Calculated properties

formula, space group, case, functional, remark, result
rhombohedral SiZr₃SnO₁₀, R3m, -, HSE06, doubtful: it includes the strain energy of another functional's geometry, formation energy per atom -2.7 eV atom⁻¹
tetragonal V₂Ir₃Ag intermetallic, P4/mmm, -, PBEsol, -, cell volume per atom 14 Å3/atom
Cu2ZnSi2, C2/m, -2% biaxial strain in the (001) plane, r2SCAN, -, lattice parameter along the a axis 5.043 Å; unit-cell edge length b 6.268 Å; cell parameter along the c axis 4.709 Å; density 5.739 g/cc; average nearest-neighbor distance 2.385 Å; min. Cu–1NN distance 2.355 Å
cubic Pt₇In intermetallic, Fm3̄m, using the Hg₇In cell parameters, HSE06, -, computed band gap 0.0 eV
tetragonal Ga₃BP₄, I4̄2m, -, r2SCAN, -, lattice parameter along the a axis 5.226 Å; cell parameter along the c axis 20.81 Å; density 4.020 g/cc; average nearest-neighbor distance 2.148 Å; min. P–1NN distance 2.021 Å; longest P bond length in the first coordination shell 2.045 Å
CsInSe, P4/nmm, -, LDA, -, optical transition energy (median) 3.059 eV
Sc3SnP2, P63/mmc, -, r2SCAN, -, density 4.196 g/cc; average nearest-neighbor distance 2.674 Å; lattice parameter along the a axis 3.718 Å; cell parameter along the c axis 20.86 Å; mean bond length between the P site and its 6 nearest neighbours 2.612 Å
orthorhombic AgH₂OCl, Pmma, under biaxial strain of +1% in the (001) plane, r2SCAN, -, longest Cl bond length in the first coordination shell 2.225 Å; out-of-plane strain normal to (001) -1.390 %
orthorhombic Pb₃Zn₂S₂Te₃, Imm2, -, BEEF-vdW, -, formation energy per atom -0.4 eV atom⁻¹
MnAl2B2, P4/mbm, -, PBEsol, -, aggregate shear-wave velocity V_S 5.398 km/s; Θ_D (elastic) 837.0 K
VRh, Cmmm, "-2.25% uniaxial strain along [010], other dimensions held", revTPSS, -, density of states within about 0.2 eV of the Fermi energy 0.725 states/eV per atom; mean Fermi speed 2.831 10⁵ m/s
TaMoN2, Pmma, -, HSE06, -, computed band gap 0.0 eV
rhombohedral GeSbTe₃, R3m, "ε_biax = +4.5% in the (0001) plane, all other strains zero", rev-vdW-DF2, doubtful, E_strained − E_unstrained 31.38 meV atom⁻¹
FePd2PtNi4, Pmmm, -, PBEsol, -, aggregate compressional wave velocity V_P 5.381 km/s; aggregate shear-wave velocity V_S 2.776 km/s; Θ_D (elastic) 401.3 K
orthorhombic aluminium arsenate, C222₁, -, DD-r2SCANH, -, computed band gap 9.0 eV
CaSc2Zn6, P6/mmm, -, optB88-vdW, -, density of states within about 0.2 eV of the Fermi energy 0.602 states/eV per atom
monoclinic ordered Sn₀.₂Ge₀.₈S, C2/m, -, SevenNet-l3i5 (machine-learned potential), -, frequency of the lowest Γ-point optical mode (negative values denote imaginary frequencies) -100.9 cm⁻¹
monoclinic In₂Ga₂N₃As, Pm, -, PET-MAD-S 1.6 (machine-learned potential), -, frequency of the lowest Γ-point optical mode (negative values denote imaginary frequencies) 61.74 cm⁻¹
rhombohedral ordered Ga₀.₂In₀.₆Al₀.₂N, R3m, uniaxial [112̄0] strain of -1.5%, PET-OMAD-S (machine-learned potential), -, E_strained − E_unstrained 1.727 meV atom⁻¹; uniaxial normal stress (compression negative) -2.707 GPa
UCo4Pb, F-43m, -, PET-OMat-S (machine-learned potential), -, bulk modulus B_0 142 GPa
La4GeP2Se, Imma, -, PET-OMat-S (machine-learned potential), -, cell volume per atom 29 Å3/atom
NbWCo10, P312, at 1.5 GPa, r2SCAN, -, cell volume per atom 12 Å3/atom
triclinic barium manganese nitride (Ba₂MnN₃), P1̄, -, WC, -, maximum site-projected spin moment 0.457 Bohr magnetons
PtIrNi, P3m1, on the lattice of PtCoNi, r2SCAN+rVV10, -, density of states within about 0.2 eV of the Fermi energy 1.469 states/eV per atom